crystal  space group  method  unit-cell parameter a [Å]  b [Å]  unit-cell parameter c [Å]  density [g/cm³]  average nearest-neighbor distance ⟨d_NN⟩ [Å]
B4Nb2Sc  Immm  DFT-r2SCAN  3.129  3.385  14.20  6.051  2.091